1. Ti4InN in Cmcm: r2SCAN meta-GGA maximum atomic magnetic moment μ_max 0.39 Bohr magnetons, magnetisation μ0M 0.04 T, absolute spin polarisation at the Fermi level 1 %
2. Pd8Pt7WF48 in R-3: r2SCAN0 (remark: the magnetic order is undecided) maximum atomic magnetic moment μ_max 1.52 Bohr magnetons, magnetisation μ0M 0.19 T
3. Co2Ni4Cu in R-3m: r2SCAN meta-GGA (remark: the magnetic order is undecided) maximum atomic magnetic moment μ_max 2.00 Bohr magnetons, magnetisation μ0M 1.01 T, absolute spin polarisation at the Fermi level 69 %, energy gain of the FM state over the most stable alternative spin configuration 1 meV per magnetic atom
4. YMnB in P4/nmm: r2SCAN meta-GGA (remark: the magnetic order is undecided) maximum atomic magnetic moment μ_max 2.11 Bohr magnetons, magnetisation μ0M 0.48 T, absolute spin polarisation at the Fermi level 11 %, energy gain of the FM state over the most stable alternative spin configuration 4 meV per magnetic atom
5. Pt17WO36 in P-3m1: optB86b-vdW (remark: the magnetic order is undecided) maximum atomic magnetic moment μ_max 0.60 Bohr magnetons, magnetisation μ0M 0.04 T
6. Ca7Sc16RhSe32 in C2/m: r2SCAN meta-GGA maximum atomic magnetic moment μ_max 0.74 Bohr magnetons, magnetisation μ0M 0.00 T, energy gain of the FM state over the most stable alternative spin configuration -6 meV per magnetic atom
7. AgFeMo2O8 in C2/m: r2SCAN+rVV10 maximum atomic magnetic moment μ_max 3.89 Bohr magnetons, magnetisation μ0M 0.00 T, energy gain of the FM state over the most stable alternative spin configuration -10 meV per magnetic atom
8. Mn3Ga2Al2 in C2/m: r2SCAN meta-GGA maximum atomic magnetic moment μ_max 3.25 Bohr magnetons, magnetisation μ0M 0.00 T, absolute spin polarisation at the Fermi level 0.00 %, energy gain of the FM state over the most stable alternative spin configuration -84 meV per magnetic atom